Formula & Case & Method & Restoring force on As at 14.13 fs [eV/Å] & Restoring force on As at 26.57 fs [eV/Å] & Restoring force on As at 45.19 fs [eV/Å] & Restoring force on As at 69.89 fs [eV/Å] & Restoring force on As at 120.85 fs [eV/Å] & Restoring force on As at 205.79 fs [eV/Å] \\
\hline
GaAs(100)-(2×2), ending in As-S pairs & recoil ejection of As from the surface, kick along the outward normal to the As atom, which has 2 As-Ga and 1 As-S bonds to the surface and is outermost, 1.28 nm² cell at 0 K, one trajectory after a recoil of 6.679 eV & r²SCAN molecular dynamics & 3.07 & 3.81 & 3.59 & 2.41 & 0.66 & -0.02 \\